Q: What does DFT (LDA) give for the (010) face of CaNiAl (Pbcm) (11.2 Å thin film)?
A: The work function is 3.1 eV.

Q: What does DFT-HSE06 give for the (110) face of Rh8Cu (I4/mmm) (16.9 Å thin film)?
A: The work function is 5.2 eV.